First-principles data

harmonic transition-state theory on r²SCAN+rVV10//rev-vdW-DF2 run on step in which adsorbed CH3C(O)CHCCH2 and adsorbed O react to give adsorbed CH3C(O)CHCCH and adsorbed OH on Mo(321) (remark: the same calculation in rev-vdW-DF2 missed its lab check on barriers) finished: log10(k_f/s⁻¹) at 200 °C, per site at unit coverages = 1.3, log10(k_f/s⁻¹) at 300 °C, per site at unit coverages = 3.4, log10(k_f/s⁻¹) at 400 °C, per site at unit coverages = 4.9, log10 of the backward rate constant in site⁻¹ s⁻¹ at 300 °C and unit coverages = 2.0
harmonic transition-state theory on optB88-vdW//rev-vdW-DF2 run on reaction Ru(tmm)(CO)3* + O* → Ru(CH2C(CH)CH2)(CO)3* + OH* on Ru(0001) precovered with 10.1 O per nm², 1.59 nm² cell, tmm: trimethylenemethane (remark: the same calculation in rev-vdW-DF2 missed its lab check on clean surfaces' barriers; may be too fast, as any rise to the separated fragments isn't counted) finished: log10(k_f/s⁻¹) at 200 °C, per site at unit coverages = -3.9, log10(k_f/s⁻¹) at 300 °C, per site at unit coverages = -1.0, log10(k_f/s⁻¹) at 400 °C, per site at unit coverages = 1.1